Simulation summary

When a Ga atom (bonded to 5 O; 3.40 Å from the defect) at an O vacancy (charge +2; the missing O was bonded to 2 In and 2 Zn; nearest metals In at 2.4 Å, Zn at 2.4 Å, Zn at 2.5 Å, In at 2.7 Å and Ga at 3.4 Å) in reduced-density amorphous InGaZnO4 (ρ = 5.24 g cm⁻³) is calculated with LAK on r2SCAN geometries (remark: such values missed their lab check; a learned potential made the glass), the ⁷¹Ga NMR quadrupolar coupling parameter C_Q is 12.2 MHz.

When gaseous AsH(vinyl) (name: hydrido(vinyl)arsenic) is calculated with ωB97X-D3(BJ), the distance between the central As atom and a coordinating H atom is 1.521 Å, the distance between the central As atom and a coordinating C atom is 1.903 Å and the ∠C–As–H is 95 degrees.